When HfH3 (space group Pm-3n, cubic) is calculated with r²SCAN, the volume is 6.8 Å³ per atom. When wurtzite AlSb (space group P63mc) (temperature: 900, carriers: electrons, doping: 19) is calculated with AMSET, without screening, in r2SCAN with spin-orbit coupling, the S (AMSET, n_e = 10¹⁹ cm⁻³, T = 900 K) is -529 μV K⁻¹. We ran r2SCAN with the coupling to phonons on Ba4LaO5 (space group I4, tetragonal) and found that its linear specific heat coefficient γ_el (r2SCAN, incl. any SOC correction) is 6.68 mJ/(mol K²). We ran r2SCAN+rVV10 on InGaSb2 (space group I-42d) and found that its compression modulus is 51 GPa.